{"formula": "trigonal ZrHfSnSe6", "sg": "P3m1", "xc": "r2SCAN+rVV10", "calculated band-gap energy [eV]": 0.66}